C19H15NO4 (P-1); r2SCAN+rVV10; hole mass along an axis tilted 11° from [110] 4.6 m₀; effective mass of holes in the [1−10] direction 17 m₀; m* of holes at 2° from the normal to (001) 49 m₀
ordered Ba0.5Ca0.5Ga2 (Immm); r²SCAN; imaginary part of the interband dielectric function at 0.5 eV 28; imaginary part of the interband dielectric function at 0.75 eV 21; imaginary part of the interband dielectric function at 1 eV 19; imaginary part of the interband dielectric function at 1.25 eV 19; imaginary part of the interband dielectric function at 1.5 eV 20; imaginary part of the interband dielectric function at 2 eV 9.8
Cs2ScTe3 (Cmcm); r2SCAN+rVV10; volume per atom 43 Å³ per atom
CaRu2O6 (P-31m); r²SCAN; zz component of the Ca electric-field-gradient tensor in its principal axis system -0.199 ×10²¹ V/m²; (Vxx − Vyy)/Vzz at the Ca site 0.00; magnitude of the Ca quadrupole coupling constant 0.197 MHz; highest ν_NQR(Ca) 0.042 MHz; zz component of the Ru electric-field-gradient tensor in its principal axis system 4.28 ×10²¹ V/m²; (Vxx − Vyy)/Vzz at the Ru site 0.00
Fr2LiIr(CN)6 (Fm-3m); r²SCAN; distance to the convex hull 0.0 meV per atom; ρ_calc 4.29 g cm⁻³; formation energy per atom including spin-orbit coupling -0.309 eV per atom
TaNb2WSe8 (Imm2); r2SCAN+rVV10; band center ε_4p − EF of occupied Se states -3.09 eV
Mg2Ga2Te2S3 (P-3m1); HSE06; computed smallest direct gap 2.85 eV; computed fundamental gap including spin–orbit effects 1.75 eV; computed direct gap Eg,dir with spin-orbit coupling included 2.61 eV
Sr2Ca3Mg (Cmmm); r²SCAN; bulk resistivity times mean free path along the axis where the product is largest 27.0 ×10⁻¹⁶ Ω m²
RbCoTiSe3 (P21/m); r²SCAN; effective mass of holes in the [101] direction 1.5 m₀; hole effective mass along b 1.8 m₀
Zr3Au2Al4 (C2/m); r²SCAN; formation enthalpy -0.6 eV per atom
SrBeTh2N4 (Cmcm); r²SCAN; volume per atom 16 Å³ per atom
NaAlP2S6 (Fdd2); r²SCAN; zz component of the Na electric-field-gradient tensor in its principal axis system -0.41 ×10²¹ V/m²; (Vxx − Vyy)/Vzz at the Na site 0.32; magnitude of the Na quadrupole coupling constant 1.02 MHz; highest ν_NQR(Na) 0.518 MHz; zz component of the Al electric-field-gradient tensor in its principal axis system -0.30 ×10²¹ V/m²; (Vxx − Vyy)/Vzz at the Al site 0.60
K2TlSbCl6 (R3); r2SCAN+rVV10 shifted to the HSE06 gap; zero-frequency electronic refractive index 1.90; ε∞ 3.61; n(589 nm) 1.99; Δn (long-wavelength limit) 0.026; birefringence Δn at 589 nm 0.030; Abbe no. 13
Co2Ni (Immm); r²SCAN; L* (CIELAB colour) 82; redness (a*) 4; yellowness (b*) -2; chroma C* 4
SrInIrO6 (P-31c); r²SCAN; average QTAIM charge of Sr 1.70 e; average QTAIM charge of In 1.97 e; average QTAIM charge of Ir 2.44 e; average QTAIM charge of O -1.02 e
YSbS (P4/nmm); r²SCAN; per-atom electron population of the occupied Y(4d) states 1.9; per-atom electron population of the occupied Sb(5s) states 1.6; band center ε_5s − EF of occupied Sb states -9.55 eV; per-atom electron population of the occupied Sb(5p) states 3.4; per-atom electron population of the occupied S(3p) states 4.8; band center ε_3p − EF of occupied S states -3.57 eV